Calculated properties

1. monoclinic lanthanum chromium carbide La2Cr2C3 (C2/m), iron on the chromium site (Fe_{Cr}), 1-in-8 replacement: LDA near-Fermi-level density of states (DOS, window half-width ≈ 0.4 eV) 0.682 states/eV per atom
2. tetragonal niobium iron silicide Nb5Fe4Si4 (I4/m), neutral missing silicon atom (v_{Si}), 26 atoms per supercell: HISS near-Fermi-level density of states (DOS, window half-width ≈ 0.4 eV) 0.328 states/eV per atom, spin polarization ratio near the Fermi energy -0.62 %, total magnetization of the cell 21.79 μB, largest single-site spin moment (m_max) 3.094 μB
3. rhombohedral intermetallic Hf2Mo3Cr (R-3m), neutral chromium-on-molybdenum antisite (Cr_{Mo}), 24 atoms per supercell: r2SCAN+rVV10 near-Fermi-level density of states (DOS, window half-width ≈ 0.4 eV) 0.594 states/eV per atom
4. tetragonal strontium silver zinc silicide SrAgZnSi2 (I-4m2), indium on the zinc site (In_{Zn}), 1-in-5 replacement: HSEsol near-Fermi-level density of states (DOS, window half-width ≈ 0.4 eV) 0.184 states/eV per atom
5. tetragonal intermetallic ScV2Ga4 (I4/mmm), neutral gallium-on-scandium antisite (Ga_{Sc}), 28 atoms per supercell: HSE06 near-Fermi-level density of states (DOS, window half-width ≈ 0.4 eV) 0.376 states/eV per atom
6. PdNi3Se6 (R3), neutral Ni vacancy (site 3 of 3), 30-atom cell: HSE06 near-Fermi-level density of states (DOS, window half-width ≈ 0.4 eV) 0.421 states/eV per atom
7. A15 Ti3Ir, molybdenum on the iridium site (Mo_{Ir}), 1-in-8 replacement: r²SCAN near-Fermi-level density of states (DOS, window half-width ≈ 0.4 eV) 1.285 states/eV per atom
8. VHf2Se2S4 (C2/m): r²SCAN near-Fermi-level density of states (DOS, window half-width ≈ 0.4 eV) 0.349 states/eV per atom, spin polarization ratio near the Fermi energy 73.57 %, largest single-site spin moment (m_max) 1.281 μB
9. Ba2AgGa3 (Fmmm), Rb substituting for Ba (next to 2 Ag and 10 Ga), 1 in 8: HSE03 near-Fermi-level density of states (DOS, window half-width ≈ 0.4 eV) 0.610 states/eV per atom
10. hexagonal intermetallic IrAl3 (P6_3/mmc), cobalt on the aluminum site (Co_{Al}) (11-fold site), 1.85% Co-doped: PBEsol near-Fermi-level density of states (DOS, window half-width ≈ 0.4 eV) 0.189 states/eV per atom
11. trigonal zirconium niobium molybdenum nitride ZrNbMoN3 (P-3m1), neutral molybdenum-on-niobium antisite (Mo_{Nb}), 48 atoms per supercell: r²SCAN near-Fermi-level density of states (DOS, window half-width ≈ 0.4 eV) 0.394 states/eV per atom
12. orthorhombic La3PSe2 (Immm): r2SCAN+SOC near-Fermi-level density of states (DOS, window half-width ≈ 0.4 eV) 0.455 states/eV per atom
13. triclinic silver tin fluoride AgSnF6 (P-1), neutral missing silver atom (v_{Ag}), 32 atoms per supercell: PBEsol near-Fermi-level density of states (DOS, window half-width ≈ 0.4 eV) 0.381 states/eV per atom
14. orthorhombic intermetallic Y2Au (Pnma), cadmium on the gold site (Cd_{Au}), 1-in-8 replacement: r2SCAN+SOC near-Fermi-level density of states (DOS, window half-width ≈ 0.4 eV) 0.746 states/eV per atom
15. ZrZn3 (P63/mmc): r2SCAN+SOC near-Fermi-level density of states (DOS, window half-width ≈ 0.4 eV) 0.372 states/eV per atom
16. trigonal hafnium titanium phosphide HfTiP (P31m): HSE06 near-Fermi-level density of states (DOS, window half-width ≈ 0.4 eV) 0.636 states/eV per atom
17. trigonal zirconium tungsten aluminum carbide Zr3W3Al2C4 (P3m1), neutral tungsten-on-zirconium antisite (W_{Zr}) (site 3 of 3), 48 atoms per supercell: r²SCAN near-Fermi-level density of states (DOS, window half-width ≈ 0.4 eV) 0.408 states/eV per atom
18. Fe5Ga2Al (I4/mmm), Sn substituting for Ga, 25% Sn: HSE06 near-Fermi-level density of states (DOS, window half-width ≈ 0.4 eV) 0.272 states/eV per atom, spin polarization ratio near the Fermi energy -19.87 %, total magnetization of the cell 25.82 μB, largest single-site spin moment (m_max) 2.909 μB
19. orthorhombic ruthenium iridium silicide RuIr3Si2 (Pmc2_1), gold on the iridium site (Au_{Ir}) (next to 6 Ir, 2 Ru and 5 Si), 1-in-12 replacement: r2SCAN+rVV10 near-Fermi-level density of states (DOS, window half-width ≈ 0.4 eV) 0.465 states/eV per atom
20. trigonal niobium carbide Nb2C (P-3m1), silver on the niobium site (Ag_{Nb}), 1-in-18 replacement: HSE06 near-Fermi-level density of states (DOS, window half-width ≈ 0.4 eV) 0.270 states/eV per atom
21. trigonal intermetallic Pt2Cu (P3m1), silver on the copper site (Ag_{Cu}) (next to 3 Cu and 9 Pt), 1-in-12 replacement: HSE06 near-Fermi-level density of states (DOS, window half-width ≈ 0.4 eV) 0.513 states/eV per atom
22. orthorhombic intermetallic CaPtAl (Pbcm): HSE06 near-Fermi-level density of states (DOS, window half-width ≈ 0.4 eV) 0.376 states/eV per atom
23. tetragonal intermetallic VCrPd14 (P4/mmm), neutral missing palladium atom (Va_{Pd}) (site 5 of 5), 32 atoms per supercell: r²SCAN near-Fermi-level density of states (DOS, window half-width ≈ 0.4 eV) 1.152 states/eV per atom, spin polarization ratio near the Fermi energy 30.71 %, largest single-site spin moment (m_max) 3.390 μB
24. hexagonal intermetallic Hf3PtCu2Zn3 (P-62m), cadmium on the zinc site (Cd_{Zn}), 16.7% Cd-doped: HSE06 near-Fermi-level density of states (DOS, window half-width ≈ 0.4 eV) 0.529 states/eV per atom
25. cubic cobalt nickel copper silicide CoNiCuSi (F-43m): HSE06 near-Fermi-level density of states (DOS, window half-width ≈ 0.4 eV) 0.313 states/eV per atom, spin polarization ratio near the Fermi energy -17.92 %, largest single-site spin moment (m_max) 1.706 μB
26. trigonal Pt3TeSSe4 (P3m1): rMGGAC near-Fermi-level density of states (DOS, window half-width ≈ 0.4 eV) 0.182 states/eV per atom
27. monoclinic intermetallic RhCoRu2Ni2 (Cm): HSE06 near-Fermi-level density of states (DOS, window half-width ≈ 0.4 eV) 0.529 states/eV per atom, spin polarization ratio near the Fermi energy 1.14 %, largest single-site spin moment (m_max) 2.279 μB
28. monoclinic magnesium nickel phosphide Mg3Ni4P4 (C2/m), neutral boron at an interstitial site (B_{i}), 33 atoms per supercell: r²SCAN near-Fermi-level density of states (DOS, window half-width ≈ 0.4 eV) 0.372 states/eV per atom
29. tetragonal Sc2PN (P4/mmm): WC near-Fermi-level density of states (DOS, window half-width ≈ 0.4 eV) 0.100 states/eV per atom
30. tetragonal intermetallic LaPd4Ag2 (I4/mmm), neutral silver-on-palladium antisite (Ag_{Pd}), 28 atoms per supercell: PBEsol near-Fermi-level density of states (DOS, window half-width ≈ 0.4 eV) 0.390 states/eV per atom
31. ZrVNi (Amm2): r2SCAN+rVV10 near-Fermi-level density of states (DOS, window half-width ≈ 0.4 eV) 1.095 states/eV per atom
32. monoclinic Al2AsSb (Cm), tin on the antimony site (Sn_{Sb}) (site 1 of 3), 1-in-8 replacement: HSEsol near-Fermi-level density of states (DOS, window half-width ≈ 0.4 eV) 0.268 states/eV per atom